Compound	Symmetry	Case	Theory	Remark	Result	measured
Hf6Sn2As	#189	-	rev-vdW-DF2	-	density of states N(E) averaged over approximately EF ± 0.2 eV 0.403 states/eV per atom	-
LaCdPb	P63mc	-	AM05	-	density of states N(E) averaged over approximately EF ± 0.2 eV 0.627 states/eV per atom	-
TaTi5Pt2	#115	on the lattice of TaTi5Fe2	HSE06	-	density of states N(E) averaged over approximately EF ± 0.2 eV 0.703 states/eV per atom; Hill shear modulus 93.64 GPa; modulus of elasticity (Hill average) 249.1 GPa; C11 438.1 GPa; C12 226.5 GPa; C13 162.3 GPa	-
Au6InSn2	#12	+2.25% shear strain between [100] and [010]	BLYP	-	density of states N(E) averaged over approximately EF ± 0.2 eV 0.335 states/eV per atom	-
Hg3SnSe3Te	#38	-	r2SCAN+rVV10	-	density of states N(E) averaged over approximately EF ± 0.2 eV 0.258 states/eV per atom	-
Sr2Zn3Al5	P-4m2	-1.5% biaxial strain in the (110) plane	PBEsol+D3(BJ)	doubtful	density of states N(E) averaged over approximately EF ± 0.2 eV 0.345 states/eV per atom	-
Fe3Sn	#194	+1% uniaxial strain along [1-100], other dimensions held	PBEsol	-	density of states N(E) averaged over approximately EF ± 0.2 eV 0.664 states/eV per atom; spin polarization P close to the Fermi level -4.73 %; largest atomic spin magnetic moment 2.261 Bohr magnetons; total energy per atom referenced to zero strain 0.927 meV/atom; uniaxial stress σ (positive in tension) 2.035 GPa	unstrained Fe3Sn (D0_19, P63/mmc): ordered moment 2.27 μB (for Fe, 77 K)
TcF6	P-31m	-	r2SCAN+D3(BJ)	-	density of states N(E) averaged over approximately EF ± 0.2 eV 1.678 states/eV per atom	-
Ti5Hf	#38	on the lattice of Ti5Ta	MS-PBEl	-	density of states N(E) averaged over approximately EF ± 0.2 eV 1.024 states/eV per atom	-
Zr4C2NO	#166	-	MS2	-	density of states N(E) averaged over approximately EF ± 0.2 eV 0.325 states/eV per atom	-
MoRu3Ni2	#38	+2% uniaxial strain along [100]	HISS	doubtful: the k-mesh, or the interpolation on it, may be too coarse	density of states N(E) averaged over approximately EF ± 0.2 eV 0.661 states/eV per atom	-
InPbSb	#186	+1.5% biaxial strain in the (0001) plane	TM	doubtful	density of states N(E) averaged over approximately EF ± 0.2 eV 0.418 states/eV per atom	-